Computed values

## trigonal ScBN₂(112̄0) (P3m1), 6.1 Å film
PBEsol results
calculated band gap: 1.22 eV

## MnFe2Ni (I4/mmm), (100) surface, 5.2 Å film
PBEsol results
remark: doubtful
mean distance to the nearest neighbour: 2.437 Å
distance between the film's outermost nuclei: 3.678 Å
shortest distance between two atoms: 2.415 Å

## tetragonal Cs₂ReFBr₅ (I4mm), neutral Cs vacancy (V(Cs)), 36-atom cell, from the pure elements
MACE-MPA-0 (machine-learned potential) results
remark: not the ground state
defect formation energy: 3.44 eV

## monoclinic ZrVS₄(010) (Pc), 18.1 Å film
HSE06 results
electron affinity: 5.22 eV

## monoclinic CaMgAl (C2/m), neutral Mg-on-Al antisite defect (Mg(Al)), 36-atom cell, from the pure elements
PET-OMAD-S (machine-learned potential) results
defect formation energy: 0.28 eV

## orthorhombic Nb₅Si₃ (Fmmm), substitutional Li impurity at the Si site (Li(Si)) (site 2 of 3), 1 in 12
MACE-MPA-0 (machine-learned potential) results
substitution energy: 2.51 eV

## chalcopyrite AgInS₂ (I4̄2d), substitutional Ta impurity at the In site (Ta(In)), 1 in 8
HSE06 results
remark: doubtful: the moment doesn't fit the electron count, so bands are partly filled on this k-mesh
calculated widest gap near the Fermi level: 1.320 eV
calculated gap between filled and empty levels: 0.000 eV
net spin moment of the cell: 1.75 μB
largest spin moment on one atom: 0.888 μB
measured: undoped AgInS2 (chalcopyrite, I-42d): band gap = 1.9 eV (direct, at unspecified low temperature, electroreflectance)

## monoclinic Pb₂SeO₄F₂ (C2/c)
HISS results
calculated smallest direct gap: 5.634 eV
hole mass (harmonic mean over directions): 1.197 m_e

## rocksalt CeO, neutral interstitial H atom (Hᵢ), 32-atom cell, Ce-rich
OFR2 results
remark: doubtful: it includes the strain energy of another functional's geometry
defect formation energy: 0.33 eV

## TaWIr3Co3 (Amm2), Ru substituting for Ir (site 1 of 2), 1 in 12
r2SCAN results
density of states within about 0.4 eV of the Fermi level: 0.662 states/eV per atom

## Sr2AlNbO6 (Fm-3m), Cd substituting for Nb, 1 in 4
WC results
remark: doubtful: the moment doesn't fit the electron count, so bands are partly filled on this k-mesh
net spin moment of the cell: 2.747 μB
largest spin moment on one atom: 0.247 μB

## orthorhombic Pd₅Sn₂(110) (Ibam), 11.5 Å film
r2SCAN+D3(BJ)-ATM results
surface energy: 1.35 J/m2